Simulation summary

BeAuF7 (beryllium gold fluoride) (space group P3, no. 143) | r2SCAN+rVV10 | magnetic moment 0.0 μB/atom